Simulation summary

Task: estimate the r2SCAN result for cubic inverse Heusler Mn2RhGa.
Answer: volume 13.9 Å³/atom

Q: What does r2SCAN give for TiTa5W2 in I4/mmm?
A: The wavelength (dip in reflectance) is 520 nm and the reflectance (dip in reflectance) is 45 %.

Task: estimate the r²SCAN+rVV10 result for Ba5SiAt4 in I4/m, no. 87.
Answer: colour CIELAB (L*) 53, colour CIELAB (a*) 2, colour CIELAB (b*) 7 and colour CIELAB (C*) 7

Task: estimate the r2SCAN result for Ba4Pd3Ge in Pmm2.
Answer: interband ε2 (0.5 eV) 22, interband ε2 (0.75 eV) 18, interband ε2 (1 eV) 16, interband ε2 (1.25 eV) 14, interband ε2 (1.5 eV) 13 and interband ε2 (2 eV) 12

Q: What does r2SCAN give for HfNiZn5 in P4/mmm, no. 123?
A: The reflectance (450 nm) is 50 %, the reflectance (550 nm) is 55 %, the reflectance (633 nm) is 50 % and the reflectance (650 nm) is 51 %.

Task: estimate the HSE06 result for CsLiUTe3 in Cmcm, no. 63.
Answer: calculated band gap 1.51 eV

Q: What does r²SCAN+rVV10 give for KCdPuCl6 in P-31c, no. 163?
A: The nearest neighbours (Cd–Cl) is 2.63 Å, the nearest neighbours (Pu–Cl) is 2.73 Å and the nearest neighbours (K–Cl) is 3.09 Å.

Task: estimate the r2SCAN result for Ag13(AsO4)3I4 in P21/m, no. 11.
Answer: electrons per atom (filled shells, Ag 4d) 9.9, band centre from the valence band top (filled shells, Ag 4d) -2.51 eV, electrons per atom (filled shells, As 4s) 0.5, band centre from the valence band top (filled shells, As 4s) -9.38 eV, electrons per atom (filled shells, As 4p) 1.2 and band centre from the valence band top (filled shells, As 4p) -5.72 eV

Task: estimate the r2SCAN result for Ba6Rh2PdAg in R3, no. 146.
Answer: plasma frequency 2.19 eV, rms Fermi velocity 3.25 ×10⁵ m/s, resistivity times mean free path 35.3 ×10⁻¹⁶ Ω m², lowest plasma frequency 1.91 eV, highest plasma frequency 2.66 eV and resistivity times mean free path along best axis 25.5 ×10⁻¹⁶ Ω m²

Task: estimate the r2SCAN result for Zr3Ti3NiSb2 in P-62m, no. 189.
Answer: mean Bader basin volume (Zr) 17.3 Å³, mean Bader basin volume (Ti) 13.4 Å³, mean Bader basin volume (Ni) 22.4 Å³ and mean Bader basin volume (Sb) 30.5 Å³

Q: What does r2SCAN give for Sc3Ru2Ge3 in Cmcm, no. 63?
A: The states at the Fermi level is 0.37 per eV per atom.

Task: estimate the r2SCAN result for ScCoNiGa in F-43m, no. 216.
Answer: reflectance (450 nm) 44 %, reflectance (550 nm) 52 %, reflectance (633 nm) 49 % and reflectance (650 nm) 50 %

Task: estimate the r²SCAN+rVV10 result for RbAuTe2 in P4/mbm, no. 127.
Answer: calculated least direct gap 1.23 eV and calculated band gap with spin-orbit coupling 0.80 eV

Task: estimate the r2SCAN result for CaCo2ZnGe2 in P-3m1, no. 164.
Answer: site moments (Co) 0.74 μB

Task: estimate the r2SCAN result for Sr2LuIrO6 in P21/c.
Answer: field gradient Vzz (Sr) -3.95 ×10²¹ V/m², field gradient's asymmetry (Sr) 0.71, quadrupole coupling size (Sr) 29.1 MHz, highest NQR line (Sr) 4.64 MHz, field gradient Vzz (Lu) 1.70 ×10²¹ V/m² and field gradient's asymmetry (Lu) 0.61

Q: What does r²SCAN+rVV10 give for Al3Te4 in R-3m, no. 166?
A: The elastic constant (C11) is 95.5 GPa, the elastic constant (C12) is 35.1 GPa, the elastic constant (C13) is 14.3 GPa, the elastic constant (C33) is 43.0 GPa, the elastic constant (C44) is 11.9 GPa and the elastic constant (C14) is -1.1 GPa.